DFT results

With DFT-r2SCAN, we obtain for orthorhombic Mg2HfO4 in Imma, no. 74 an E_form of -3.26 eV per atom.
With SevenNet-l3i5 (machine-learned potential), we obtain for tetragonal TaCuGeSi in P4/nmm, no. 129 an E_form of -0.25 eV per atom.
Calculations on hexagonal LaCuP in P6_3/mmc, no. 194 with SevenNet-0 (machine-learned potential) yield an E_form of -1.03 eV per atom.
Calculations on Zr3Pd4P4 in I-42m with SCAN (remark: doubtful: it includes the strain energy of another functional's geometry) yield an E_form of -0.93 eV per atom.
Calculations on hexagonal Hf4AuC2As in P-6m2, no. 187 with DFT-HSE06 yield an E_form of -0.93 eV per atom.
Calculations on tetragonal SnAgIn in P4/nmm, no. 129 with DFT-r2SCAN yield an E_form of 0.10 eV per atom.
With DFT (LDA), we obtain for tetragonal PdPtNi2Ge2 in P4mm, no. 99 (remark: doubtful: it includes the strain energy of another functional's geometry) an E_form of -0.46 eV per atom.
With PET-OMAD-S (machine-learned potential), we obtain for trigonal SrMgAu2Ga2 in P-3m1, no. 164 an E_form of -0.61 eV per atom.
Calculations on Ga3GeCN3 in Pm with mBEEF yield an E_form of -0.34 eV per atom.
With SevenNet-0 (machine-learned potential), we obtain for orthorhombic MoWN in Pmmn, no. 59 an E_form of -0.26 eV per atom.
With PET-OMAD-S (machine-learned potential), we obtain for tetragonal V2CuAl in I4/mmm, no. 139 an E_form of -0.14 eV per atom.
Calculations on PdPtGe in P4/nmm with DFT (LDA) yield an E_form of -0.46 eV per atom.